Simulation summary

Formula & Symmetry & Case & Functional & Remark & Ionization energy [eV] \\
\hline
Cu4O3 & I41/amd & (112) surface & r2SCAN+U+rVV10 & - & 5.81 \\
BS (20-1) surface & C2/m, no. 12 & - & r2SCAN+rVV10 & - & 5.73 \\
SiB12C2 (010) surface & Cm, no. 8 & - & r²SCAN & - & 5.10 \\
MgGa2I8 (110) surface & C2/m, no. 12 & - & r2SCAN+rVV10 & - & 6.62 \\
K2CuHgInS4 (010) surface & C2/c, no. 15 & - & r²SCAN & - & 4.79 \\
orthorhombic PbHfO3 (001) surface & Pbam, no. 55 & - & r²SCAN & - & 5.23 \\
Sr3Pt2O7 & Cmc21 & (100) surface & r²SCAN & - & 2.92 \\
alpha-quartz GeO2 & P3121 & (0001) surface & r²SCAN & - & 8.70 \\
BaAgCuSiSe4 (100) surface & I-4, no. 82 & - & r²SCAN & - & 4.77 \\
sinhalite (MgAlO(BO3)) & - & (210) face & r²SCAN & - & 6.37 \\
Nd(NH2SO3)3·2H2O & P-1 & (010) surface & r2SCAN+D4 & 4f levels left out & 7.08 \\
SrBeI4 (001) surface & P21/c, no. 14 & - & r2SCAN+rVV10 & - & 6.92 \\
CuTaS3 (001) surface & Pnma, no. 62 & - & r²SCAN & - & 5.75 \\
Tl2Zn3Mo6O16 (0001) surface & R-3m, no. 166 & - & r²SCAN & - & 4.83 \\
monoclinic LaTaO4 & P21/c & (100) surface & r²SCAN & - & 6.26 \\
CsPd2Te3 (0001) surface & R-3m, no. 166 & - & r2SCAN+rVV10 & - & 3.35 \\
KCuTiSe2S (132) surface & Cmcm, no. 63 & - & r²SCAN & - & 4.86 \\
SiC2H4F4 (1-10) surface & P-1, no. 2 & - & r2SCAN+rVV10 & - & 6.98 \\
Hg3As4O12I2 (001) surface & P-1, no. 2 & - & r2SCAN+rVV10 & - & 6.84 \\
BaZnOS & Cmcm & (010) surface & r²SCAN & - & 5.81 \\
AgAsO2F2 (010) surface & Cmmm, no. 65 & - & r²SCAN & - & 7.13 \\
Cs3CaSn2Br9 (011) surface & Pnma, no. 62 & - & r2SCAN+rVV10 & - & 4.71 \\
Ga2SeS & P321 & (0001) surface & r2SCAN+rVV10 & - & 6.12 \\
KMg4P3 (0001) surface & R-3m, no. 166 & - & r²SCAN & - & 1.79 \\
Gd8Si4O19 (100) surface & P21, no. 4 & - & r²SCAN & - & 3.63 \\
CuVS3 (001) surface & Pnma, no. 62 & - & r²SCAN & - & 5.87 \\
Na4Zn3Se5 (001) surface & Pnma, no. 62 & - & r²SCAN & - & 4.08 \\
Sr3BN3 (110) surface & P4/mmm, no. 123 & - & r2SCAN+rVV10 & - & 2.42 \\
Ca2AgReO6 (010) surface & P21/c, no. 14 & - & r²SCAN & - & 5.59 \\
Sr3MgCdSb2Te2 (113) surface & P2/m, no. 10 & - & r2SCAN+rVV10 & - & 4.26 \\
Cu(NO3)2 (001) surface & P41212, no. 92 & - & r2SCAN+U+rVV10 & - & 8.22 \\
Se2O5 (100) surface & P21/c, no. 14 & - & r2SCAN+rVV10 & - & 8.53 \\